Formula; Space group; System; Method; Result
cubic diamond (carbon); -; Os_C defect, charge +1, spin 1/2, about D2d symmetry, nucleus: C with 4 C at 1.53 to 1.54 Å, 5.05 Å from the atom with the most spin, mean of 4 alike; hybrid DFT (HSE06); "A_iso(¹³C) 2.25 MHz; b(¹³C) (where A∥ = a + 2b) 0.40 MHz; integrated spin magnetization in the atom's Voronoi volume 0.003 electrons; net p-electron spin within the atom's projector augmented-wave sphere 0.001 electrons"
3C-silicon carbide; F-43m; Al_Si–C_Si, 3C polytype, charge 0, spin 1/2, about Cs symmetry, nucleus: C with 4 Si at 1.88 to 1.89 Å, 2.98 Å from the atom with the most spin, mean of 2 alike; hybrid DFT (HSE06); "A_iso(¹³C) 9.11 MHz; b(¹³C) (where A∥ = a + 2b) 5.90 MHz; integrated spin magnetization in the atom's Voronoi volume 0.052 electrons; atomic s spin population ρ_s (PAW sphere) 0.002 electrons; net p-electron spin within the atom's projector augmented-wave sphere 0.032 electrons"